Simulation summary

crystal & space group & system & functional & remark & result \\
\hline
monoclinic zirconia & P2$_1$/c & vanadium replacing Zr, spin-polarized, total moment 2 μB at charge state -1 and 3 μB at charge state -2 & HISS + one-dimensional multiphonon theory with HSE06 coupling & such values missed their lab check badly, and real capture can be far faster & direct MPE electron capture cross section at 300 K (initial charge -1) 5.7e-18 cm² \\
δ-ZnCl2(100) & - & reaction Zn(OH)2* → Zn vacancy + Zn(OH)2(g) at a top Zn atom (originally bonded to 4 Cl), 1.82 nm² cell & RPBE//r2SCAN+rVV10 & not checked against measurements; a state may be metastable & ΔE$_{des}$ of the etch product 2.29 eV \\
4H-SiC(0001) slab whose top-layer Si atoms are each capped with a single H & - & etch step (*C)2SiF2 + HF(g) + H2O(g) → (*C)SiF3 + *CH + H2O(g) (HF breaking the Si-C back bond, with H2O as the proton's relay; once the site has reacted with 1 HF), 0.98 nm² slab model & rev-vdW-DF2//r2SCAN+rVV10 & not checked against measurements; a better way to the gas may need less; on the hexagonally stacked one of this polytype's two terraces; other bonds change too & desorption energy of the gas-phase product 0.13 eV \\
CO$_2$* → CO* + O* on Al/Ru-terminated RuAl(110) & - & - & RPBE//rev-vdW-DF2 & - & transition-state energy referenced to the vapour-phase reactant 0.28 eV \\
amorphous In-Zn-O with In:Zn = 1:5 & - & O atom (of a hydroxyl; neighbours Zn at 1.99 Å (which has 5 O), Zn at 2.03 Å (4 O), Zn at 2.15 Å (5 O); H at 0.967 Å; 0.97 Å from the defect) at interstitial H (charge +1; as a hydroxyl; nearest metals Zn at 2.2 Å, Zn at 2.3 Å, Zn at 2.5 Å, Zn at 2.8 Å and Zn at 2.9 Å) & HSE06 ΔSCF on r2SCAN geometries & a learned potential made the glass; without the cell's charged background, about 0.2 eV higher per unit of positive charge & O 1s XPS binding energy shift vs. the mean over O atoms in the defect-free film 1.71 eV \\
bare (111)-oriented iridium surface & - & ordered monolayer of the alkyne C6H10 (R-C≡CH → RCC* + ½ H2, R = butyl), 4.49 molecules/nm², 2 per cell & rev-vdW-DF2 & - & n(gauche) for the tail bonds 0 per cell; mean molecule–substrate bond count 4.5 per molecule; mean molecule–substrate carbon–iridium bond distance 2.12 angstrom \\
clean Ge(100)-p(2×2) with buckled dimers & - & surface Ge atom (bonded to 3 Ge, and to Cl of the adsorbate; 0.6 Å below the adsorbate-free surface's top heavy atom; one of 4 alike) beside intact adsorbed MoOCl4, adsorption density 0.78 nm⁻² & r2SCAN ΔSCF on r2SCAN+rVV10 geometries & its lab check passed, but had no case like this; a 3p hole stands in for the 3d one; at best metastable, as a reacted form is lower & E$_B$(Ge 3d5/2) (adsorbate-free surface E$_{vac}$ = 0, calibrated to one experimental line) 34.27 eV; Ge 3d5/2 relative binding energy (substrate line set to zero) 0.47 eV; initial-state contribution to the Ge 3d5/2 core-level shift relative to the substrate peak 0.41 eV; final-state contribution to the Ge 3d5/2 core-level shift relative to the substrate peak 0.06 eV \\
Ti-for-Mo substitution at the coincidence interface of Si-terminated 3C-SiC(111) on tetragonal MoSi$_2$(110) & - & most stable solute position, Γ = 1/0.71 atoms/nm², 4:9 interface supercell, twisted by 0.1°, SiC lattice strained -2% and -2.3% & r²SCAN & an idealized interface, with no sites tried inside the SiC & closest Ti-Si separation at the solute atom 2.63 angstrom; closest Ti-C separation at the solute atom 2.64 angstrom; closest Ti-Mo separation at the solute atom 3.32 angstrom; Ti solute charge from Bader analysis 1.27 e; μ$_{Hirshfeld}$(Ti solute) 0.00 μB; V$_{Vor}$(Ti solute) 14.6 Å^3 \\